We ran r2SCAN+rVV10 with HSE06 band edges on the N$_{Se}$ defect in rhombohedral Sb$_2$TeSe$_2$ [R3m, no. 160] (position 3a, x/a = 0, y/b = 0, z/c = 0.83) and found that its transition level above valence band (0/-1) is 0.00 eV and its transition level below conduction band (0/-1) is 0.64 eV.

We ran HSE on a (111)-oriented surface of tetragonal silver copper vanadium telluride (Ag$_2$CuVTe$_4$) [P$\bar{4}$2m, no. 111] (Ag$_2$Cu termination above 3 Te, from the bulk band edges) and found that its electron affinity is 4.91 eV.

We ran r2SCAN+rVV10 on the (210) surface of Bi(TeO3)I [P21/c] (ending in Bi over BiTeO2) and found that its outer atoms move out from slab middle (Bi) is -0.30 Å.

When the (0001) surface of SnGeTe2 [R-3m] (ending in half a plane of Sn over Te, from the bulk band edges) is calculated with r2SCAN+rVV10, the electron affinity is 3.81 eV.

We ran r2SCAN+U on rhombohedral nickel rhodium fluoride (NiRhF$_6$) [R$\bar{3}$, no. 148] and found that its volume is 11.9 Å³ per atom.

We ran HSE on the (201̄) face of SrTi(PO₄)₂ [No. 15] (outermost layer a half-occupied layer of SrO₂, subsurface 2 O, from the bulk band edges) and found that its ionization potential is 8.94 eV.

When tetragonal PdFeTeO$_6$(100) surface [P4$_2$nm, no. 102] (O termination above 2 O, from the bulk band edges) is calculated with r²SCAN, the ionization potential is 7.03 eV.

When interstitial Ta in AlTaO4 [C2/m] (in the growth that favours it most) is calculated with r2SCAN with HSE06 band edges, the formation energy with Fermi level at valence band top (charge +5) is -12.84 eV, the formation energy with Fermi level at valence band top (charge +4) is -10.55 eV, the formation energy with Fermi level at valence band top (charge +3) is -7.63 eV, the formation energy with Fermi level at valence band top (charge +2) is -3.83 eV, the formation energy with Fermi level at valence band top (charge +1) is 0.01 eV and the formation energy with Fermi level at valence band top (charge 0) is 4.60 eV.

We ran r2SCAN+rVV10 on trigonal TaSeS [P$\bar{3}$m1, no. 164] and found that its states at Fermi level with spin-orbit coupling is 0.59 per eV per atom.

We ran r2SCAN+rVV10 on orthorhombic BPS$_4$(011) surface [I222, no. 23] (S termination above S and BP) and found that its surface energy is 0.13 J/m².

When F migration by the interstitial mechanism in SnO2 (rutile, charge -1) is calculated with RPA+ on r2SCAN's orbitals (remark: this method missed its lab check), the migration barrier (along [0 0 1]) is 0.08 eV.

When the F$_{i}$ defect in monoclinic Sr$_3$B$_6$O$_{11}$F$_2$ [P2$_1$, no. 4] is calculated with r2SCAN with HSE06 band edges, the transition level above valence band (+1/0) is 0.56 eV, the transition level below conduction band (+1/0) is 6.68 eV, the transition level above valence band (0/-1) is 1.03 eV and the transition level below conduction band (0/-1) is 6.21 eV.

When the V$_{Pd}^{0}$ defect in hexagonal intermetallic CaYPd$_4$Al$_2$ [P$\bar{6}$m2, no. 187] (2h site at (1/3, 2/3, 0.19), Pd-rich conditions) is calculated with r²SCAN, the defect formation energy is 1.67 eV.

When the V$_{P}^{0}$ defect in arsenopyrite-type RhP$_2$ [P2$_1$/c, no. 14] (Wyckoff 4e, x = 0.34, y = 0.62, z = 0.13, phosphorus-rich growth conditions) is calculated with r²SCAN, the unrelaxed formation energy is 3.51 eV and the change of net moment is 0.8 μB.

When manganese diffusing interstitially in anatase TiO$_2$ (triply positive, unpaired electrons: 4) is calculated with RPA+ on r2SCAN's orbitals (remark: this method missed its lab check), the migration barrier (in all three dimensions) is 0.99 eV.

When the V$_{O}$ defect in monoclinic C$_{16}$H$_6$O$_8$Pb$_2$ [C2/m, no. 12] (Wyckoff 8j, x = 0.12, y = 0.13, z = 0.33) is calculated with r2SCAN+rVV10 with HSE06 band edges, the unpaired electrons (charge +2) is 0.00, the unpaired electrons (charge +1) is 1, the unpaired electrons (charge 0) is 0.00 and the unpaired electrons (charge -1) is 1.

We ran r2SCAN+rVV10 with HSE06 band edges on the Cl$_{O}$ defect in monoclinic BiHSe$_2$O$_6$ [Cc, no. 9] (position 4a, x/a = 0.24, y/b = 0.23, z/c = 0.13) and found that its transition level above valence band (+1/0) is 2.33 eV, its transition level below conduction band (+1/0) is 2.55 eV, its transition level above valence band (0/-1) is 2.50 eV and its transition level below conduction band (0/-1) is 2.38 eV.

When the Y$_{Cs}$ defect in monoclinic Cs$_3$YP$_2$O$_8$ [P2$_1$, no. 4] (2a site at x = 0.33, y = 0.6, z = 0.96, growth conditions giving the lowest defect formation energy) is calculated with r2SCAN with HSE06 band edges (remark: further charges may be stable), the formation energy with Fermi level at valence band top (charge +2) is -4.79 eV, the formation energy with Fermi level at valence band top (charge +1) is 0.06 eV and the formation energy with Fermi level at valence band top (charge 0) is 5.43 eV.

When the (001) face of ErBi₂O₄Br [No. 123] (outermost layer a half-occupied layer of Br, subsurface Bi, from the bulk band edges) is calculated with r²SCAN (remark: 4f levels left out), the ionization potential is 6.99 eV.

We ran r2SCAN with HSE06 band edges on interstitial O in Lu2Sn2O7 [Fd-3m] (in the growth that favours it most) (remark: further charges may be stable) and found that its formation energy with Fermi level at valence band top (charge 0) is 2.90 eV, its formation energy with Fermi level at valence band top (charge -1) is 5.41 eV and its formation energy with Fermi level at valence band top (charge -2) is 6.39 eV.

We ran r2SCAN with HSE06 band edges on the C$_{N}$ defect in monoclinic Tb$_3$ONSe$_2$ [C2/m, no. 12] (Δμ at the growth limit of lowest defect ΔH$_f$) and found that its formation energy with Fermi level in mid gap is 1.91 eV.

When the H$_{i}$ defect in monoclinic Hg$_2$As$_3$Br [C2/c, no. 15] is calculated with DD-RSH-CAM (remark: further charges may be stable), the transition level above valence band (+1/-1) is 1.38 eV and the transition level below conduction band (+1/-1) is 0.08 eV.

We ran HSE on Al on Hf's site in HfZrO4 [Pc] (an ordered alloy) and found that its transition level above valence band (0/-1) is 1.04 eV and its transition level below conduction band (0/-1) is 4.54 eV.

We ran r²SCAN on the (103) surface of Ba2SrIn2O6 [I4/mmm] (ending in Ba over O, from the bulk band edges) and found that its ionization potential is 3.39 eV.